Simulation summary

At the HSE06 on r2SCAN geometries level, an In atom (neighbours O at 2.03, 2.10, 2.15, 2.40 and 2.53 Å; H at 1.92 Å; nearest metal Zn at 3.00 Å; 1.92 Å from the defect) at interstitial H (charge -1; as H on metal; nearest metals In at 1.9 Å, In at 2.0 Å, Zn at 3.3 Å, Zn at 3.3 Å and Ga at 3.3 Å) in amorphous InGaZnO4 (remark: such values missed their lab check, which had only other elements; a learned potential made the glass; usually not the lowest form at this charge) shows a C_Q (e²qQ/h) of ¹¹⁵In of -278 MHz and a quadrupolar asymmetry parameter ηQ of 0.34.